Calculated properties

| formula | system | theory | remark | reaction enthalpy ΔH at T = 298 K [eV] |
|---|---|---|---|---|
| reaction Co(EtCp)2(g) + 14 H2O2(g) → Co(s) + 14 CO2(g) + 23 H2(g) | - | ωB97M(2) with measured sublimation enthalpies | the same calculation in ωB97M-V missed its lab check | -38.15 |
| reaction 1/3 [CuCl]3(g) + 1/2 HCHO(g) → Cu(s) + 1/2 CO(g) + HCl(g) | - | ωB97M(2) with measured sublimation enthalpies | the same calculation in ωB97M-V missed its lab check | 0.11 |
| the reaction Cu(hfac)(vtms)(g) + 7/2 [AlH(CH3)2]2(g) → CuAl2(s) + Al(hfac)(CH3)2(g) + 4 Al(CH3)3(g) + vtms(g) + 7/2 H2(g) | hfac: hexafluoroacetylacetonate, vtms: vinyltrimethylsilane, SiC5H12 | ωB97M-V with measured sublimation enthalpies and rev-vdW-DF2's formation energy of the solid | this method missed its lab check | -0.39 |
| the reaction MoCp(CO)2(NO)(g) + 21/4 O2(g) → Mo(s) + 4 CO2(g) + 3 CO(g) + 1/2 N2(g) + 5/2 H2O(g) | - | CCSD(T) with measured sublimation enthalpies | - | -23.76 |
| reaction 1/2 [RhCl(PF3)2]2(g) + 1/2 Zn(C2H5)2(g) → Rh(s) + 1/2 ZnCl2(g) + 2 PF3(g) + 1/2 C2H4(g) + 1/2 C2H6(g) | - | ωB97M-V with measured sublimation enthalpies | this method missed its lab check | -0.18 |
| the reaction RuCl4(g) + 2 [Al(CH3)2Cl]2(g) → Ru(s) + 4 Al(CH3)Cl2(g) + 4 CH3(g) | - | CCSD(T) with measured sublimation enthalpies | - | 2.27 |
| reaction Sc(N(CH3)2)3(g) + 3/2 Si2Cl6(g) → ScSi(s) + 2 SiCl4(g) + 3 CH3NCH2(g) + H2(g) + HCl(g) | - | ωB97M(2) with measured sublimation enthalpies and rev-vdW-DF2's formation energy of the solid | the same calculation in ωB97M-V missed its lab check | 2.69 |
| reaction Ni(iPr-dad)2(g) + 9 HCHO(g) → Ni(s) + 7 CH3CCH(g) + 4 HCN(g) + 9 H2O(g) | iPr-dad: 1,4-diisopropyl-1,4-diazabutadiene | ωB97M-V with measured sublimation enthalpies | this method missed its lab check | 6.95 |
| reaction NiCp2(g) + 5 AlH3(N(CH3)3)(g) → NiAl3(s) + 2 AlCp(g) + 5 N(CH3)3(g) + 15/2 H2(g) | - | CCSD(T) with measured sublimation enthalpies and rev-vdW-DF2's formation energy of the solid | - | 0.25 |
| the reaction 2 WOCl4(g) + 3 SiH4(g) → W(s) + WO2Cl2(g) + 3 SiCl2(g) + 6 H2(g) | - | CCSD(T) with measured sublimation enthalpies | - | 0.65 |
| TiSi2 deposition via Ti(C6H6)2(g) + 2 SiH3CH3(g) → TiSi2(s) + C6H6(g) + 4 C2H2(g) + 5 H2(g) | - | ωB97M-V with measured sublimation enthalpies and rev-vdW-DF2's formation energy of the solid | this method missed its lab check | 7.45 |
| reaction Ti(CH3)2Cp2(g) + SiH3N(CH3)2(g) → TiSi(s) + 16/7 CpH(g) + HN(CH3)2(g) + H2(g) + 4/7 CH4(g) | - | ωB97M-V with measured sublimation enthalpies and rev-vdW-DF2's formation energy of the solid | this method missed its lab check | 0.33 |